DFT results

formula  space group  system  method  remark  result  experiment
PtAg₃  P4/mmm  -  GGA-PBEsol  -  DOS near EF (about ±0.2 eV) 0.386 states/eV per atom; average band velocity magnitude at EF 8.233 10⁵ m/s; Drude plasma energy ħω_p averaged over directions 7.167 eV; ab-plane unscreened plasma frequency 7.495 eV; intraband plasma energy for polarisation parallel to the c axis 6.459 eV; ρ0λ averaged over transport directions 9.075 10⁻¹⁶ Ω m²  -
FrScTe₂  P6₃/mmc  -  r2SCAN+D3(BJ)  -  minimum optical phonon frequency ω_min at the Γ point (imaginary modes negative) 31.67 cm-1; ε∞ (isotropic average) 7.233; zero-frequency electronic refractive index (directional average) 2.689  -
SnTe  Pnma  -2% biaxial strain in the (100) plane  r²SCAN  -  DOS near EF (about ±0.2 eV) 0.030 states/eV per atom  -
Ge4SnSi2C  Pm  -  GFN1-xTB (tight binding)  -  Γ-point frequency of the computational cell's topmost phonon branch 512.8 cm-1  -
CaCu₂SiS₄  I4̄2m  -  PET-MAD-S 1.6 (machine-learned potential)  -  minimum optical phonon frequency ω_min at the Γ point (imaginary modes negative) 64.32 cm-1  -
Lu₂Hf₂O₅Se₂  I4/mmm  -  DFT-LDA  -  mean atomic volume 16.0 Å³ per atom  -
Cd₂Mg₃ZnS₆  Cm  -  SevenNet-0 (machine-learned potential)  -  mean atomic volume 23.6 Å³ per atom  -
Pb₄Bi  P3̄m1  -  HSE  -  calculated band gap 0.00 eV  -
Hf₂AlN MAX phase  -  -  GGA-PBEsol  -  DOS near EF (about ±0.2 eV) 0.344 states/eV per atom; VRH shear modulus G 115.0 GPa; isotropic Young's modulus in the Voigt–Reuss–Hill (VRH) scheme 279.6 GPa; single-crystal elastic constant C11 314.1 GPa; single-crystal elastic constant C12 82.64 GPa; single-crystal elastic constant C13 102.4 GPa  -
MgCd2HgS4  I-42m  +0.5% biaxial strain in the (001) plane  GGA-PBEsol  without LO-TO splitting  highest optical phonon frequency at Γ 339 cm-1  -
Li₂BiSbSe₄  P2/m  lattice parameters set to Li₂BiSbS₄ values  GGA-PBEsol  -  calculated band gap 0.47 eV  -
NbSi₂C₃  I4̄m2  -  SCAN  -  calculated band gap 0.00 eV  -
InGa2AlAs4  I-4  -  HSE  -  calculated band gap 1.44 eV  -
Rh₂PtGa  P4/mmm  -  N12  without LO-TO splitting  highest optical phonon frequency at Γ 219 cm-1  -
ScIr₂Ga  Fm3̄m  biaxial ε∥ = +2%, (110) plane  r²SCAN  -  minimum optical phonon frequency ω_min at the Γ point (imaginary modes negative) 142.9 cm-1  -
CoGe2  Cmce  -0.75% biaxial strain in the (001) plane  HSE  -  calculated band gap 0.00 eV  unstrained CoGe2 (phase not stated): band gap = 0 eV (metallic, no gap)
FeBe₃  P4/mmm  -  r2SCAN+SOC  not the ground state  calculated band gap 0.00 eV  -
Mo₂Al  I4/mmm  -  GGA-PBEsol  -  mean atomic volume 15.2 Å³ per atom  -
SnSiGe₅C  Cm  -  PET-OMAD-S (machine-learned potential)  -  VRH shear modulus G 41.29 GPa; isotropic Young's modulus in the Voigt–Reuss–Hill (VRH) scheme 105.2 GPa; Γ-point frequency of the computational cell's topmost phonon branch 615.1 cm-1; energy of mixing ΔE_mix (reference states: SnSi₆C and SnGe₆C, both in space group Cm) 14.98 meV atom⁻¹; Voigt-Reuss-Hill Poisson ratio ν_VRH 0.274; empirically predicted hardness HV 6.234 GPa  -
TaGe  I4₁md  -  SCAN  -  mean atomic volume 17.4 Å³ per atom  -
Al₆NP₅  P3m1  -  GGA-PBEsol  without LO-TO splitting  highest optical phonon frequency at Γ 688 cm-1  -
Sc₄HfNbCo₆  I4/mmm  -  r²SCAN  -  mass per unit volume 7.188 g/cm^3; mean nearest-neighbour (NN) spacing 2.681 angstrom; unit-cell parameter a 4.432 angstrom; c lattice constant 18.93 angstrom; mean distance d_avg of the 8 nearest atoms from the Nb site 2.651 angstrom  -
LaCuSnS₃  P2₁/m  -  r²SCAN  doubtful: it relaxed to a cell whose proportions differ from the given one's by over 8%  hole conductivity effective mass (directional harmonic mean) 0.786 mₑ; VRH shear modulus G 16.35 GPa; isotropic Young's modulus in the Voigt–Reuss–Hill (VRH) scheme 42.56 GPa; Voigt-Reuss-Hill Poisson ratio ν_VRH 0.302; longitudinal wave speed cL in a polycrystal 3.514 km/s  -
Ti2NbC2Si  P-6m2  -  r²SCAN  -  ab-plane electron-phonon resistivity at 300 K 54.45 μΩ cm; c-axis ρe-ph at 300 K 61.47 μΩ cm; dimensionless electron–phonon coupling λel-ph 0.953; electron mean free path at 300 K 3.267 nm  -